Simulation summary

Q: What does LAK on r²SCAN geometries give for a Ga atom (bonded to 4 O; 3.91 Å from the defect) at an O vacancy (charge +2; the missing O was bonded to 2 Ga and 1 Zn; nearest metals Ga at 2.3 Å, Zn at 2.6 Å, Ga at 3.0 Å, Ga at 3.4 Å and Zn at 3.4 Å) in amorphous InGaZnO4 (remark: such values missed their lab check; a learned potential made the glass; the sign means little, as η is near 1)?
A: The quadrupole coupling C_Q of ⁷¹Ga is 9.0 MHz.